Computed values

1. Nb4SiC3 [P6_3/mmc, No. 194], neutral vacancy on the carbon sublattice (VC), C-rich regime: DFT (r2SCAN) formation energy 0.12 eV